Calculated properties

reaction Rh(EtCp)(CO)2(g) + 37/2 O3(g) → Rh(s) + 7 CO2(g) + 2 CO(g) + 37/2 O2(g) + 9/2 H2O(g) | ωB97M(2) with measured sublimation enthalpies (remark: the same calculation in ωB97M-V missed its lab check) | reaction enthalpy at 298 K -73.12 eV
alpha-quartz SiO2, magnesium replacing silicon, net spin 1 μB at charge +1 and 0 μB at charge 0 | DD-r2SCAN (remark: it has rearranged away from the named sites; the same atoms are lower as another defect; from an extrapolated curve; such barriers missed their lab check, and real ones can be far lower) | classical capture barrier from the configuration-coordinate curves (hole capture at charge 0) 0.34 eV
WSi2 [I4/mmm, #139], C11b structure, in biaxial tension in (110), equal strains in the plane, free along its normal | RPBE (remark: past the first instability in r2SCAN) | mean in-plane true stress (at 10% biaxial strain) 30.1 GPa | mean in-plane true stress (at 12% biaxial strain) 31.9 GPa | mean in-plane true stress (at 14% biaxial strain) 32.7 GPa | mean in-plane true stress (at 16% biaxial strain) 32.7 GPa | mean in-plane true stress (at 18% biaxial strain) 31.0 GPa
non-crystalline Ga-Zn oxide of metal composition Ga:Zn = 1:5, O atom (bonded to 1 Ga and 3 Zn; 3.22 Å from the defect) at an O vacancy (charge 0; the missing O was bonded to 4 Zn; nearest metals Zn at 1.5 Å, Zn at 1.7 Å, Zn at 2.0 Å, Zn at 2.1 Å and Zn at 2.8 Å) | r2SCAN (remark: not checked against measurements; a learned potential made the glass; with the core hole its sign may differ) | initial-state O 1s binding-energy shift (relative to its element's mean in the defect-free film) 0.50 eV | initial-state O 1s binding-energy shift (relative to the same atom without the defect) 0.11 eV
gas-phase reaction Si(OCH3)3(CH2CH2CH3) + B(OH)(OSiH3)2 → Si(OCH3)2(CH2CH2CH3)(OB(OSiH3)2) + CH3OH, second reactant: a molecular model of boron's hydroxyl; surface modeled: silica | PBE0-D3(BJ)//ωB97X-D3(BJ) (remark: not checked against measurements) | activation enthalpy at 298 K (from separated reactants, singlet path) 78.9 kJ/mol
O-vacancy defect near the interface of an amorphous Al2O3 film on amorphous InGaZn4O7, 6.4 Å into the amorphous InGaZn4O7 from interface 1, total charge +2, reaction: H in the O vacancy + H on a nearby anion → the vacancy + H2 | HISS (remark: one path at one site in one model; the end is hardly a minimum; the products have a lower arrangement; not checked against measurements) | reverse barrier 0.02 eV | reaction energy (final less initial state) 1.29 eV
pristine Cu(100), ordered monolayer of the carboxylic acid C5H10O2 (R-COOH → RCOO* + ½ H2, R = butyl) | r2SCAN+rVV10 on rev-vdW-DF2 geometries (remark: this kind of calculation missed its lab check) | packing density with the lowest energy per molecule (out of 3.94, 4.51 and 5.26) 3.94 molecules/nm²
H-containing amorphous SiBCN (8 at.% H, simulated as Si28B24N54C8H10), one CH4 molecule, at one cell's bottleneck, in a ring of 5 Si, 3 B, 2 C and 6 N atoms, centred 1.58 Å from the nearest atom of the undisturbed glass, closest contact H to B 1.81 Å | transition-state theory on r2SCAN+rVV10 (remark: not checked against measurements; the glass is a bond-switching model; for the intact gas, which may also react with the glass; uncertain by an order of magnitude or more; a real film may be far more permeable) | log10 of the permeability in mol/(m s Pa) (that cell's, dilute gas, 200 °C) -34.4 | log10 of the permeability in mol/(m s Pa) (that cell's, dilute gas, 400 °C) -28.7
reaction of the HF2⁻ ion with Ge(SiH3)(OH)2-H (a cluster model of SiGe) in water that breaks the Ge-H bond, 3 further explicit waters, etchant at 1 mol/L, associative path | r2SCAN-D4/SMD//B3LYP-D4 (remark: this method missed its lab check; the change with temperature is unreliable; ωB97M-V's barriers for Ge and SiGe are far above those from measured etch rates) | log10 of the Eyring rate per bond in s⁻¹ (80 °C, 1 mol/L of etchant) -1.4
the gas-phase dissociative ionization e⁻ + Ge(NMe2)4 → Ge(NMe2)3 + NMe2⁺ + 2 e⁻ | B2GP-PLYP-D3(BJ)//ωB97X-D3(BJ) (remark: not checked against measurements; a ground state's spin is unsure; the ion is taken intact, though it has a lower isomer) | thermochemical threshold energy at 0 K 11.97 eV
the second intermediate in the aqueous cleavage of the Si-O bond of Si(OH)3-OPO(OH)2 (a cluster model of phosphosilicate glass) by acid hydrolysis with H3O⁺, 3 further explicit waters, etchant at 1 mol/L, associative path; at this point: adduct | B3LYP-D4/C-PCM | Si-O distance (bond to the leaving group) 1.823 Å
the (41-51) twin boundary in WC-type MoP | r2SCAN (remark: not checked against measurements) | work of separation 2.98 J/m²
reduced-density amorphous InGaZnO4 (ρ = 4.75 g cm⁻³), Zn atom (bonded to 4 O at 1.93 to 1.99 Å), defect-free, quenched sample 4 | r2SCAN with semicore states (remark: such values missed their lab check; a learned potential made the glass) | quadrupole coupling C_Q of ⁶⁷Zn -12.5 MHz
elementary step Al(CH3)2F* + * → Al(CH3)2* + F* on W(110) | harmonic transition-state theory on RPBE//rev-vdW-DF2 (remark: a bond is so stretched that an adsorbate may be little more than its pieces) | log10 of the forward rate constant in s⁻¹ (200 °C) 8.8 | log10 of the forward rate constant in s⁻¹ (300 °C) 9.8 | log10 of the forward rate constant in s⁻¹ (400 °C) 10.4
OSG (SiCOH) with two methyl groups per three Si atoms (modeled as Si27C18O45H54), one H2O molecule, at one cell's bottleneck, centred 2.19 Å from the nearest atom of the undisturbed glass, closest contact H to H 2.23 Å | r2SCAN+rVV10 (remark: the glass is a bond-switching model; a lower path may be missing; the top is approximate, as no saddle converged) | length of the hop over the barrier 2.4 Å | largest net move of an atom of the glass in the hop over the barrier 1.2 Å | barrier of that single hop from its shallower side (at coarser settings) 0.04 eV | barrier of that single hop from its deeper side (at coarser settings) 0.06 eV
AlN(0001), with NH2 on three in four of the top Al atoms and NH3 on the rest, reaction N-H* + SiMe3(NMe2) → N-SiMe3* + HNMe2 (SiMe3(NMe2) = (dimethylamino)trimethylsilane), 1.00 nm² cell, gas at 10 Pa | transition-state theory on ωB97M-V//r2SCAN+rVV10 (remark: not checked against measurements; the polar slab has an unscreened field) | Arrhenius activation energy of desorption of the gaseous product (250 °C) 0.38 eV | log10 of the rate constant of desorption of the gaseous product in s⁻¹ (250 °C) 12.0